Computed values

amorphous In-Ga-Zn-O (In:Ga:Zn = 1:2:1), O atom (of a hydroxyl; neighbours In at 2.21 Å (which has 6 O), In at 2.25 Å (5 O); H at 0.977 Å; 0.98 Å from the defect) at interstitial H (charge +1; as a hydroxyl; nearest metals Ga at 2.4 Å, In at 2.6 Å, In at 2.7 Å, In at 2.9 Å and In at 3.0 Å) by HSE06 ΔSCF on r2SCAN geometries (remark: a learned potential made the glass; without the cell's charged background, about 0.2 eV higher per unit of positive charge) -> O 1s core-level shift (CLS) from the mean O binding energy in the pristine film 0.75 eV
asymmetric Σ75 grain boundary (3 -4 0)/(2 -11 10) (52.2°) of Cu (fcc) with C at the interface, lowest configuration found in the search, areal density 2.09 solute atoms/nm² by r2SCAN + Landauer transport (remark: this method missed its lab check on pure metals' clean boundaries; may depend on the cell's size; may not be converged) -> added area-specific resistance vs. the undoped boundary 0.113 fΩ m², RA product 0.309 fΩ m², average probability of electron reflection 26.5 %, specific Landauer conductance (per unit area) 0.8583 ×10¹⁵ S/m²
gaseous W(OMe)3, name: trimethoxotungsten by ωB97M-V without VV10//ωB97X-D3(BJ) -> dipole moment μ 2.29 D
amorphous Al$_{2}$O$_{3}$ with 7.2 OH per 100 Å² of surface, inhibitor layer of CF3COOH (bound by CF3COOH + OH* → C2O2F3* + H2O), cell footprint 1.11 nm² by r2SCAN+rVV10 (remark: this method missed its lab check on layers' densities and losses; one patch of a glass that a learned potential made; the slab has a lower form) -> ΔE per molecule added, θ = 0 → 0.9 nm⁻² -1.01 eV, ΔE per molecule added, θ = 0.9 → 1.8 nm⁻² -0.90 eV, ΔE per molecule added, θ = 1.8 → 2.7 nm⁻² -0.40 eV, ΔE per molecule added, θ = 2.7 → 3.6 nm⁻² -0.28 eV, ΔE per molecule added, θ = 3.6 → 4.5 nm⁻² 0.10 eV
Si, single vacancy (V$_\text{Si}$), charge -1, spin 1/2, about C2v symmetry, nucleus: Si with 3 Si at 2.35 to 2.40 Å, with the most spin, mean of 2 alike by PBEsol on HSE06 geometries (remark: not the lowest state that a search found; the ground state is unsure) -> ∫(ρ↑ − ρ↓) dV over the atom's Voronoi cell 0.196 electrons
NH$_{3}$/NiAl(110) with mixed Al/Ni termination by r2SCAN+rVV10//rev-vdW-DF2 (remark: the same calculation in rev-vdW-DF2 missed its lab check) -> adsorption energy, with more negative values meaning stronger binding -0.98 eV
the gas-phase ion-pair formation e⁻ + Mo(tBu)Cl5 → MoCl5⁻ + tBu⁺ + e⁻ by r2SCAN-D4//ωB97X-D3(BJ) (remark: not checked against measurements; the neutral has a lower form) -> thermodynamic threshold energy at 0 K 3.03 eV
a shorted capacitor of polar (Pca21) Hf0.5Zr0.5O2 (001) between W(110) electrodes, 8 cation planes thick, ordered alloy, bcc W strained to fit the film, abrupt single-domain model, polarization counted from cubic fluorite, with 1/2 N added for each outermost cation at its top interface, polarized toward the top interface by RPBE on r2SCAN+rVV10 geometries (remark: the same calculation in HSE06 missed its lab check) -> E$_{C}$ − E$_{F}$ at the interface that the polarisation points away from 1.42 eV, electron barrier height for polarization directed toward the interface 1.65 eV, Φ$_{p}$ (P pointing away from the interface) 2.74 eV, E$_{F}$ − E$_{V}$ at the interface that the polarisation points towards 2.51 eV
an adlayer of atomic I on Ru(0001), 1.02 nm² cell by rev-vdW-DF2 -> surface work function at 6.9 adsorbates/nm² 4.61 eV, average Bader charge per adsorbate at a coverage of 6.9 nm⁻² -0.19 e, surface work function at 7.9 adsorbates/nm² 4.90 eV, average Bader charge per adsorbate at a coverage of 7.9 nm⁻² -0.15 e, surface work function at 8.8 adsorbates/nm² 4.56 eV, average Bader charge per adsorbate at a coverage of 8.8 nm⁻² -0.15 e
*COOH → *CO$_{2}$ + *H on NbSi$_{2}$(10-12) (Si-terminated) by optB88-vdW//rev-vdW-DF2 (remark: not checked against measurements; the surface itself rearranges) -> reaction energy E$_{rxn}$, non-interacting separate adsorbates -0.36 eV
dissociation of adsorbed Al(CH$_{3}$CH(CH$_{2}$)CH$_{3}$) into adsorbed Al and adsorbed CH$_{3}$CH(CH$_{2}$)CH$_{3}$ on Al/Sc-terminated Al$_{3}$Sc(111) by RPBE//rev-vdW-DF2 -> activation barrier relative to the adsorbed reactant 1.35 eV
tetragonal (P42/nmc) ZrO2 with La on 6.25% of the cation sites and Nb on 6.25% of the cation sites, stress-free, one quasi-random Zr28La2Nb2O64 cell by hybrid DFT (HSE06) (remark: the same calculation in r2SCAN+rVV10 missed its lab check) -> mean static dielectric constant at fixed strain 47.4, lowest principal static κ at fixed strain 21.3, middle eigenvalue of the static dielectric tensor at fixed strain 56.1, largest principal static dielectric constant at fixed strain 64.9
the aqueous reaction H2O2 + H12Si6 (SMILES [SiH2]1[SiH2][SiH2][SiH2][SiH2][SiH2]1) → H2O + H12OSi6 (SMILES O1[SiH2][SiH2][SiH2][SiH2][SiH2][SiH2]1), undissociated molecules at 1 mol/L in pure water, no explicit solvent by DLPNO-CCSD(T)/CBS//B3LYP-D4 plus ωB97M-V/SMD solvation (remark: checked against only a few measurements) -> reaction Gibbs energy Δ$_{r}$G at 25 °C -483.4 kJ/mol
amorphous In-Ga-Zn oxide (In:Ga:Zn = 1:3:6), In atom (neighbours O at 2.12, 2.13, 2.18, 2.24, 2.25 and 2.33 Å; nearest metal Zn at 2.94 Å; 4.27 Å from the defect) at an O vacancy (charge +1; the missing O was bonded to 1 Ga and 3 Zn; nearest metals Ga at 1.7 Å, Zn at 2.1 Å, Zn at 2.4 Å, Zn at 2.7 Å and Zn at 3.3 Å) by LAK on r2SCAN geometries (remark: a learned potential made the glass; this form is never the stable one in HSE06) -> s-projected atomic spin population (PAW sphere) 0.003 electrons, p-orbital spin population in the atom's PAW sphere 0.002 electrons, n$_{d}$↑ − n$_{d}$↓ in the atom's PAW sphere 0.001 electrons
Al(N(CH$_{3}$)$_{2}$)2Cl on Al-terminated Al$_{3}$Ti(110) by rev-vdW-DF2 -> adsorption-induced change in zero-point energy 0.05 eV, net adsorbate charge (Bader partitioning of the electron density) -1.04 e, adsorbate-induced work function change, one adsorbate per 1.4 nm² -0.35 eV, harmonic ν$_{max}$ of the adsorbate 3013 cm^-1
cubic diamond (C), substitutional Cu atom (Cu$_\text{C}$) by DFT (r2SCAN) (remark: the spin is unsure) -> on-site magnetic moment of Cu in the -1 charge state, integrated over the PAW sphere 0.63 Bohr magnetons, on-site magnetic moment of Cu in the -2 charge state, integrated over the PAW sphere 0.36 Bohr magnetons
baddeleyite (ZrO$_{2}$), complex formed by a N atom occupying an O lattice site and a H interstitial (N$_\text{O}$–H$_\text{i}$), charge -1, spin 1/2, on the O site with 3 Zr at a mean 2.09 Å, about C1 symmetry, nucleus: Zr with 6 O at 2.13 to 2.28 Å, 1 N at 2.17 Å and 1 H at 2.41 Å, with the most spin by PBEsol on HSE06 geometries (remark: hardly checked against measurements for such a metal; this charge is never the stable one; much of the isotropic part may be the PAW potential's error; the isotropic part is numerically unsure by about 3 MHz; the orbital term is left out, and may be large; the isotropic part lacks core polarization) -> a$_{iso}$(⁹¹Zr) 29.8 MHz
gaseous P(OH)2, name: dihydroxophosphorus by ωB97M-V//ωB97X-D3(BJ) (remark: not checked against measurements; a ground state's spin is unsure) -> AEA (anion consists of loosely bound fragments) 0.51 eV, anion vertical detachment energy (anion consists of loosely bound fragments) 1.78 eV
polar orthorhombic (Pca21) HfO$_{2}$ with Sr on 3.12% of the cation sites and compensating vacancies on 1.56% of the O sites, no applied stress, random alloy modelled by one Hf$_{31}$SrO$_{63}$ SQS, single-domain, axis convention: 1 the longest axis, 3 parallel to P on the fluorite-referenced branch by DFT-PBEsol (remark: not checked against measurements) -> second-order elastic constant C44 87 GPa, second-order elastic constant C55 84 GPa, second-order elastic constant C66 120 GPa
amorphous InGaZnO$_{4}$, O atom (bonded to 1 In, 1 Ga and 1 Zn; 3.27 Å from the defect) at an O vacancy (charge +2; the missing O was bonded to 2 In and 1 Ga; nearest metals In at 2.3 Å, Ga at 2.9 Å, In at 3.0 Å, Ga at 3.7 Å and Ga at 3.8 Å) by LAK on r2SCAN geometries (remark: such values missed their lab check; a learned potential made the glass) -> oxygen-17 quadrupolar coupling C_Q 4.37 MHz
gaseous CH3NHC(CH)CH3 by ωB97M-V//ωB97X-D3(BJ) (remark: not checked against measurements) -> adiabatic ionization energy (rearranged cation) 4.57 eV
an isolated pair of neutral Mg and I atoms, lowest electronic state found, the interaction energy over the bare nuclei's repulsion by scalar-relativistic r2SCAN (remark: not checked against measurements) -> interatomic screening function at 0.2 Å separation 0.243, interatomic screening function at 0.25 Å separation 0.188, interatomic screening function at 0.3 Å separation 0.150, interatomic screening function at 0.35 Å separation 0.122, interatomic screening function at 0.4 Å separation 0.0987, interatomic screening function at 0.45 Å separation 0.0804
polar orthorhombic (Pca21) Hf0.5Zr0.5O2 with Tb on 12.5% of the cation sites and compensating vacancies on 3.12% of the O sites, stress-free, one quasi-random Hf14Zr14Tb4O62 cell, single domain, axis 1 the long one and 3 along the polarization as counted from fluorite by hybrid DFT (HSE06) (remark: not checked against measurements) -> piezoelectric stress coefficient e$_{31}$ -0.33 C/m², piezoelectric stress coefficient e$_{32}$ -1.03 C/m², piezoelectric stress coefficient e$_{15}$ 0.14 C/m², piezoelectric stress coefficient e$_{24}$ 0.64 C/m²
wurtzite-type AlN with yttrium substituted on 16.7% of the cation sites, (0001)-oriented film at +1% epitaxial strain, biaxial, one Al$_{40}$Y$_{8}$N$_{48}$ special quasirandom structure, uniform switching through the hexagonal layered (h-BN-type) phase by DFT (LDA) (remark: not checked against measurements) -> ferroelectric switching energy barrier 299.0 meV per formula unit, energy offset of the reversed-polarization state from the starting state, without dopant migration 3.8 meV per formula unit